- low-density a-InGaZnO4 model with ρ = 5.24 g·cm⁻³, O atom (bonded to 1 In and 3 Zn; 3.34 Å from the defect) at an O vacancy holding one H (charge +1; as H on metal; the missing O was bonded to 2 Ga and 1 Zn; nearest metals Ga at 1.8 Å, Ga at 1.9 Å, Zn at 2.6 Å, Zn at 3.0 Å and Zn at 3.2 Å): LAK on r²SCAN geometries (remark: such values missed their lab check; a learned potential made the glass) NQCC C_Q for ¹⁷O -1.79 MHz